## Na-Au-Zn compound Na2Au2Zn (#139), wavelength: 633, thickness: 10
PBEsol, from the optical spectrum results
Drude plasma frequency: 6.66 eV

## Li-Mg-Al compound Li12Mg5Al12 (#217)
DFT-r2SCAN results
bandwidth of hyperbolic dispersion: 0.00 eV
chroma √(a*² + b*²): 2
CIELAB lightness: 87
a* (redness/greenness): -1
b* color value (+ yellow, − blue): -2
minimum principal-axis plasma energy ħω_p,min: 2.93 eV